{"compound": "HNEtMe adsorbed on α-cristobalite SiO2(101) with 2.4 OSiMe3 and 2.4 OH per nm²", "system": "molecular adsorption, coverage 0.61 nm⁻²", "method": "r2SCAN+rVV10", "remark": "distant slab atoms move, so it may depend on the cell's size; one of several forms of this termination", "min. d(H···N), H-bond with surface O-H as the donor [angstrom]": 1.58, "largest change in carbon-nitrogen bond length on adsorption [angstrom]": 0.014}